Calculated properties

[HSE06] thallium strontium zirconium selenide (Tl₂SrZrSe₄) (P2/m): theoretical energy band gap = 0.55 eV
[HSE06] strontium gadolinium oxide (Sr₂GdO₄) (Pbam): theoretical energy band gap = 0.49 eV
[r2SCAN+U+rVV10] calcium copper chloride (CaCuCl₄) (P2₁/c): theoretical energy band gap = 1.53 eV
[HSE06] RbK3Np2Se6 (C2/m): theoretical energy band gap = 1.76 eV
[HSE06] rubidium lithium phosphide (RbLi₂P) (Pmmn): theoretical energy band gap = 1.51 eV
[HSE06] copper manganese iron sulfide (CuMnFeS₄) (P4₁22): theoretical energy band gap = 0.44 eV
[HSE06] NaYSi₂O₆ (P2₁/c): theoretical energy band gap = 6.54 eV
[HSE06] platinum vanadium sulfide (PtV₂S₆) (C2/m): theoretical energy band gap = 0.00 eV
[r2SCAN+rVV10] sodium lithium aluminum telluride (NaLiAl₂Te₄) (I4̄): theoretical energy band gap = 2.80 eV
[HSE06] potassium aluminium tungstate (KAlW₂O₈) (P3̄m1): theoretical energy band gap = 6.30 eV
[HSE06] sodium lanthanum sulfide (Na₃LaS₃) (R3̄): theoretical energy band gap = 4.12 eV
[HSE06] lanthanum platinum gallium antimonide (La₂Pt₄GaSb₃) (P4̄m2): theoretical energy band gap = 0.00 eV